Calculated properties

Formula; Space group; Theory; Result
Au2Sr2Sb; Immm, orthorhombic; r2SCAN+rVV10; DOS(E_F) 0.40 per eV per atom
Ir2VTaCa; I-4m2, tetragonal; DFT-r2SCAN; "σ_abs/V for a small spherical nanoparticle in water at λ = 400–700 nm 15 μm²/μm³; σ_abs/V for a small spherical nanoparticle in water at λ = 700–1350 nm 6.8 μm²/μm³"
Ti9La4Si4O30; C2/m, monoclinic; DFT-HSE06; maximum absolute site-projected moment within Ti spheres 0.70 μ_B
IrCaBa2O6; Fm-3m, cubic; DFT-r2SCAN; "mean Bader effective charge Q_B of Ba 1.60 e; mean Bader effective charge Q_B of Ca 1.56 e; mean Bader effective charge Q_B of Ir 2.29 e; mean Bader effective charge Q_B of O -1.18 e"